Simulation summary

Calculations on bixbyite Ga₂O₃ with r²SCAN+U yield a net magnetization of 0.00 μB per atom.

With r²SCAN+rVV10, we obtain for Ag₂HgSnSeS₃ (space group Cm, No. 8) a net magnetization of 0.00 μB per atom.

With r²SCAN, we obtain for Sc4SbS3 (space group P63/mmc) a net magnetization of 0.00 μB per atom.

Calculations on Si3O3N2 (space group Cc) with r²SCAN yield a net magnetization of 0.00 μB per atom.

With r²SCAN, we obtain for Ca₂HfZrO₆ (space group P2₁/c, No. 14) a net magnetization of 0.00 μB per atom.

With r²SCAN, we obtain for HgCd3O4 (space group Pmn21) a net magnetization of 0.00 μB per atom.

Calculations on Li₂BiNbO₆ (space group R3, No. 146) with r²SCAN yield a net magnetization of 0.00 μB per atom.

With r²SCAN, we obtain for Nb13N16 (space group Pm-3n) a net magnetization of 0.00 μB per atom.

With r²SCAN+U, we obtain for CuVO3 (space group Imma) a net magnetization of 0.00 μB per atom.

Calculations on La2Sb (space group I4/mmm) with r²SCAN+rVV10 yield a net magnetization of 0.00 μB per atom.

With r²SCAN, we obtain for Cu₆AgAu₅ (space group C2/m, No. 12) a net magnetization of 0.00 μB per atom.

With GGA-PBEsol, we obtain for CsSc₁₀Hf₄Te₂₄ (space group C2/m, No. 12) a net magnetization of 0.00 μB per atom.

Calculations on Ga₄As₃N (space group P4̄3m, No. 215) with r²SCAN yield a net magnetization of 0.00 μB per atom.

With r²SCAN+rVV10, we obtain for Mg₃Si₂B₁₄ (space group Pm, No. 6) a net magnetization of 0.00 μB per atom.

With r²SCAN, we obtain for Hf₇O₁₃(TeO₃) (space group P1, No. 1) a net magnetization of 0.00 μB per atom.

With r²SCAN+rVV10, we obtain for TaW₃ (space group Fm3̄m, No. 225) a net magnetization of 0.00 μB per atom.